First-principles data

Compound; Symmetry; Method; Remark; ΔH_f [eV/atom]
CeAsO; P4/nmm; r²SCAN; doubtful: it includes the strain energy of another functional's geometry; -2.40
BiVC₂; P3m1; DFT-LDA; doubtful: it includes the strain energy of another functional's geometry; 0.92